According to r2SCAN on HSE06 geometries, a vacancy of Si next to interstitial Li in alpha-quartz SiO2 [P3221] (charge -2, spin 1/2, about C1 symmetry, nucleus: Si with 4 O at 1.61 to 1.62 Å, 4.21 Å from the atom with the most spin) (remark: HSE06, which gave the structure, may spread the hole too far) has a spin density integrated over the atom's Voronoi cell of 0.001 electrons.
At the unimolecular rate theory on ωB97M-V//PBE0-D3(BJ) level, gaseous IrF3 (10 Pa in 100 Pa of N2) (remark: this method missed its lab check on main-group rates) shows a log10 of the upper-bound overall first-order rate of one-step unimolecular decomposition in s⁻¹ at 100 °C of -27.5, a log10 of the upper-bound overall first-order rate of one-step unimolecular decomposition in s⁻¹ at 200 °C of -19.2, a log10 of the upper-bound overall first-order rate of one-step unimolecular decomposition in s⁻¹ at 300 °C of -13.8 and a log10 of the upper-bound overall first-order rate of one-step unimolecular decomposition in s⁻¹ at 400 °C of -10.1.
According to ωB97X-D3(BJ), the pre-reaction adduct for gas-phase formation of Al(CH₃)₂F and Si(CH₃)(OSiH₃)₃ from Al(CH₃)₃ and SiF(OSiH₃)₃ (singlet; second reactant: a molecular model of a fluoride; surface modeled: silica) has a Si-C internuclear distance for the bond formed in going from reactants to products of 3.39 angstrom and a Mayer bond index of the Si-C bond that the reaction creates of 0.04.
At the LAK level, Y2CoGa8 [P4/mmm] (r2SCAN structure) shows a Fermi velocity averaged over the Fermi surface of 7.71 ×10⁵ m/s.
According to rev-vdW-DF2//r2SCAN+rVV10, the reaction H(g) → H(surface) on H adsorbed on clean Al(110), coverage 8.9 nm⁻² (0.90 nm² cell) (remark: r2SCAN+rVV10 missed its lab check; a rebuilt layer, which a real surface needn't reach) has an avg. reaction energy, zero to current coverage of -2.42 eV.
At the ωB97M-V//PBE0-D3(BJ) level, the gas-phase reaction HfCp(NMe2)3 + HF → HfCpF(NMe2)2 + HNMe2 (remark: not checked against measurements; the reactants first form a complex; the barrier from the reactants' complex may be much higher) shows a ΔH‡ (298 K), one step, relative to separated reactants of -51.0 kJ/mol, a Δ‡G (one step, 298 K, 1 bar, from separated reactants) of -2 kJ/mol, a Δ‡G (one step, 500 K, 1 bar, from separated reactants) of 31 kJ/mol and a Δ‡G (one step, 700 K, 1 bar, from separated reactants) of 64 kJ/mol.
According to r2SCAN, NiAl [Pm-3m] (in compression along [100], other stresses relaxed) (remark: past the first instability in r2SCAN) has a lowest elastic wave modulus when strained 12% in compression of 4.7 GPa, a lowest elastic wave modulus when strained 20% in compression of -24.4 GPa and a lowest elastic wave modulus when strained 30% in compression of -137.7 GPa.
At the r2SCAN level, a gallium dangling bond back-bonded to three nitrogen atoms near the interface of SiO₂ on polar Al₀.₂₅Ga₀.₇₅N faces (0.6 Å into the Al0.25Ga0.75N from interface 1, the metal face, (0001), of Al0.25Ga0.75N against SiO2, total charge 0, reaction: Ga• + H2O → Ga-OH + H) (remark: one path at one site in one model; the released atom ends up bonded, not free; may include a change elsewhere in the stack; the reactants have a lower arrangement; the products have a lower arrangement; not checked against measurements) shows a total-energy change from initial to final state of 1.54 eV.
At the LAK + Boltzmann transport with a constant relaxation time level, LiPt [P-6m2] (r2SCAN structure) (remark: the same calculation in r2SCAN missed its lab check on Hall coefficients for a constant mean free path; the mean Hall coefficient's sign depends on the scattering that is assumed; so anisotropic that a polycrystal's value can lie far from the mean) shows a 295 K ordinary Hall coeff. (low field, B along a, − for electrons, + for holes) of -0.674 ×10⁻¹⁰ m³/C, a normal Hall coefficient at 295 K in a weak magnetic field parallel to c (negative for n-type conduction) of 2.14 ×10⁻¹⁰ m³/C and a direction-averaged ordinary low-field Hall coefficient R_H at 295 K (negative for electrons) of 0.263 ×10⁻¹⁰ m³/C.
At the r2SCAN+rVV10 level, wurtzite GaN (stress-free, single domain) shows a clamped-ion e33 of -0.87 C/m2, a relaxed-ion minus clamped-ion piezoelectric constant e33 of 1.66 C/m2 and a clamped-ion elastic constant C33 of 466 GPa.
At the LDA level, monoclinic (P21/c) ZrO2 with S on 3.12% of the anion sites (stress-free, Zr32O62S2 cell) (remark: not checked against measurements) shows a smallest of the three pseudocubic lattice parameters of 5.097 angstrom, an intermediate pseudocubic lattice constant of 5.194 angstrom and a length of the longest pseudocubic cell edge of 5.238 angstrom.
According to r2SCAN, La_Si in sinoite (disilicon dinitride oxide) has a Bader charge of the La atom in charge state 0 of 2.05 e, a Bader charge of the La atom in charge state -1 of 2.04 e, a Bader charge of the La atom in charge state -2 of 1.88 e and a Bader charge of the La atom in charge state -3 of 1.88 e.
At the PBEsol on rescaled r2SCAN geometries level, a self-supporting film (orientation (100), thickness 0.95 nm) of molybdenum [Im3̄m] (6 atomic layers, 300 K, current along [011]) (remark: not checked against measurements) shows a width-normalized ballistic conductance at ΔE_F = -0.2 eV of 14.1 G₀/nm, a width-normalized ballistic conductance at ΔE_F = -0.1 eV of 13.8 G₀/nm, a width-normalized ballistic conductance at ΔE_F = +0.1 eV of 11.3 G₀/nm and a width-normalized ballistic conductance at ΔE_F = +0.2 eV of 9.40 G₀/nm.
According to LC-ωPBE-D3(BJ)/SMD//B3LYP-D4 with no outer waters, the aqueous conversion of [NbOCl2(OH)2(H2O)]⁻ (distorted octahedral, singlet) to [NbOCl2(OH)2]⁻ (square pyramidal, singlet) (balanced by liquid water) (remark: not checked against measurements) has a standard Gibbs free energy change at 25 °C of 4.3 kJ/mol.
According to optB88-vdW//r2SCAN+rVV10, the reaction O-H* + Ru(EtCp)(NC4H4) → O-Ru(NC4H4)* + EtCpH (Ru(EtCp)(NC4H4) = (ethylcyclopentadienyl)(pyrrolyl)ruthenium) on hydroxylated monoclinic ZrO2(-111), with 4.5 bridging OH per nm² (1.33 nm² cell) (remark: not checked against measurements) has a final-state energy with products adsorbed, relative to reactants at infinite separation of -0.20 eV, a ΔE_rxn (separated reactants → separated products) of 1.44 eV, a net reaction energy with reactants and products at infinite separation and the surface annealed of 0.93 eV and an energy cost of desorbing the volatile by-product of 1.64 eV.
According to r2SCAN+rVV10, an unsupported (111) nanosheet comprising 5 cationic layers of orthorhombic Pca21-HfO₂ (polar axis c, with 5 H2O taken up on each face per 45 Å² cell) (remark: not checked against measurements; includes the effect of the field from its faces' net charge) has a surface excess energy per unit area relative to the parent crystal and gaseous H₂O at 0 K, averaged over both sides of -0.401 J m⁻² and a ΔE vs. bulk m-phase (P21/c) and free H₂O at 0 K of -67.6 meV per cation.
According to HSE06 + Boltzmann transport with a constant relaxation time, Pt₅Bi₈I₃ [C2/m] (r2SCAN structure, axes b < c < a) (remark: the same calculation in r2SCAN missed its lab check on Hall coefficients for a constant mean free path; without dispersion, so weakly bound layers or chains may lie too far apart; so anisotropic that a polycrystal's value can lie far from the mean) has a direction-averaged ordinary low-field Hall coefficient R_H at 295 K (negative for electrons) of 9.01 ×10⁻¹⁰ m³/C.
According to HSE06 at r2SCAN's lattice, a nearest-neighbor C_Al–Si_Al pair in alpha-aluminum oxide [R3̄c] (charge +2, C3 symmetry, local vibrational mode: the 2nd highest of 2, mostly of atoms other than the defect's C and Si) (remark: its lab check passed, but had no case like this) has a harmonic vibrational frequency (80-site supercell, single k-point) of 1072 cm^-1.
At the ωB97M-V//PBE0-D3(BJ) level, the gas-phase reaction In(nPr)3 → In(nPr)2 + nPr (remark: not checked against measurements) shows a DH_298 (bond dissociation enthalpy) of 252.9 kJ/mol, a Gibbs free energy of reaction at 298 K and 1 bar of 191 kJ/mol, a Gibbs free energy of reaction at 500 K and 1 bar of 146 kJ/mol and a Gibbs free energy of reaction at 700 K and 1 bar of 102 kJ/mol.
According to r2SCAN+rVV10 on rescaled rev-vdW-DF2 geometries, N in place of one Si atom in the top plane of the Si-terminated tetragonal WSi2(112) surface (N relaxes off the site) (remark: the same calculation in rev-vdW-DF2 missed its lab check on pure metals) has an energy change on replacing one silicon atom with nitrogen drawn from gaseous NH₃ less 3/2 H₂, the removed atom going to solid silicon of 1.42 eV and an energy change on moving the impurity to this site from an equivalent site 4.4 Å below the surface of -2.88 eV.
According to HSE06, a nearest-neighbor C_Si–Crᵢ pair in silicon (charge 0, spin 2, about Cs symmetry, nucleus: Si with 4 Si at 2.31 to 2.39 Å and 1 Cr at 2.57 Å, 2.57 Å from the atom with the most spin) (remark: the isotropic part lacks core polarization) has a smallest-magnitude principal value of the ²⁹Si hyperfine tensor of 6.34 MHz, a middle principal silicon-29 HFC value by magnitude of 6.86 MHz and a largest-magnitude principal value of the ²⁹Si hyperfine tensor of 7.44 MHz.
At the B3LYP-D4/C-PCM with 12 explicit outer waters level, aqueous-phase [Mn(C₃H₄N₂)(H₂O)₅]2+ (octahedral, sextet, ligand bound by 1 ring N, protonated at ring N; ligand, in any protonation state: pyrazole) shows an average distance between Mn and the coordinating ring N of the ligand of 2.199 angstrom, a d_avg(Mn–OH₂) of 2.236 angstrom, a H-bond count with outer waters (solute as donor) of 10 and a hydrogen-bond number N_HB (donor: outer waters, acceptor: solute) of 3.
According to optB88-vdW//rev-vdW-DF2, CH2CNH adsorbed on Ni-terminated δ-Ni2Si(100) (axes b < a < c) (remark: the same calculation in rev-vdW-DF2 missed its lab check on binding energies) has an adsorption free energy in the harmonic approximation at 200 °C and 10 Pa of -0.58 eV, an adsorption free energy in the harmonic approximation at 300 °C and 10 Pa of -0.30 eV and an adsorption free energy in the harmonic approximation at 400 °C and 10 Pa of -0.03 eV.
According to PBEsol, C-doped Σ3 (112)[11̄0] symmetric tilt grain boundary of fcc Ir (one solute atom per 0.72 nm²) (remark: only its sign in r2SCAN was checked against measurements) has a Rice-Wang change in work of separation per solute atom, solute at its most stable site on either fracture surface (negative if embrittling) of -1.26 eV.